Within PET-MAD-S 1.6 (machine-learned potential), ordered Cd0.5Hg0.5S [P-4m2] (3 + 3 superlattice) is found to have a mean lattice thermal conductivity at 300 K of 0.953 W/(m K), a lattice thermal conductivity across the c axis at 300 K of 1.123 W/(m K), a lattice thermal conductivity along the c axis at 300 K of 0.611 W/(m K) and a mean lattice thermal conductivity at 300 K with a single isotope of each element of 0.963 W/(m K).
ZnCdS2 [Pmc21] was studied in GGA-PBEsol, where its mean lattice thermal conductivity at 300 K equals 12.45 W/(m K) and its mean lattice thermal conductivity at 300 K with a single isotope of each element equals 13.22 W/(m K).